HSE run on BaAlAsPO8 [P3m1] (remark: doubtful: the cell and its end members may not have kept one structure) finished: energy relative to the composition-weighted average of BaAlP₂O₈ and BaAlAs₂O₈ in their P-3m1 forms = 11.59 meV/atom